monoclinic RbVOBr$_2$Cl$_2$ (space group C2, No. 5) / B1WC (remark: doubtful: it includes the strain energy of another functional's geometry) / energy of mixing from RbVOBr4 and RbVOCl4 in the C2 structure 3.149 meV/atom